DFT results

formula  symmetry  system  method  remark  result  lab value
Bi2BeK3Cs  R3m  -  HSE06  -  frequency of the highest optical mode at Γ in the computed cell 655.0 1/cm; Cs4BeBi2–K4BeBi2 mixing energy (R-3m endmembers as reference) 11.17 meV/atom  -
Ni2IrNb3  P4/mmm  -  MS0  -  computed band gap 0.0 eV  -
CuSrLiF6  P312  -  mBEEF  doubtful  harmonic mean of the directional hole effective masses 5.513 mₑ  -
ZnMg5O6  Amm2  -  PET-MAD-S 1.6+D3(BJ) (machine-learned potential)  -  volume 11 Å3/atom  -
WC  P21/m  -  PBEsol  -  lattice constant a 3.026 Å; lattice parameter b 2.965 Å; lattice parameter c 5.117 Å; density 14.83 g/cm³; average nearest-neighbour interatomic distance 2.124 Å; mean W–neighbor distance (5 nearest neighbors) 2.134 Å  WC (P-6m2): density = 15630 kg/m³ (298 K)
ZnPb2O2I2  C2/m  -  LDA+U  -  computed Eg^dir 2.334 eV  -
Pt3Pd3La4Y2  I4/mmm  -  r2SCAN  -  ΔHf -1.0 eV atom⁻¹  -
Zn2Au2Ba3As4  P-3m1  -1.5% uniaxial strain along [1-100]  r2SCAN  -  lowest Γ-point phonon frequency excluding acoustic modes (imaginary reported as negative) 34.39 1/cm  -